Calculated properties

thermal ALD of CoSi2 on Si-terminated CoSi2(111) using Co(iPr-amd)2 followed by SiH3CH3, doses: 10 Pa for 2 s then 100 Pa for 10 s, with 5 s purges, iPr-amd: N,N'-diisopropylacetamidinate
functional: a mean-field microkinetic model on optB88-vdW//rev-vdW-DF2 (worse than guessing on published processes)
remark: this model missed its lab check; growth from the precursor alone may be false; the precursor already loosens a ligand as it lands; the model has no sink for the precursor's carbon, so any that stays limits growth; saturation is unsure, as dense layers rebuild the surface; no growth of CoSi2, with solid C favoured; that may be false, as this functional puts deposition too far uphill
net Co growth per cycle (100 °C): 0.00 atoms/nm²